When ordered GeZr0.5Ti0.5O3 (No. 25) is calculated with SevenNet-l3i5 (machine-learned potential), the lowest zone-centre optic mode frequency (negative when imaginary) is -189.8 1/cm.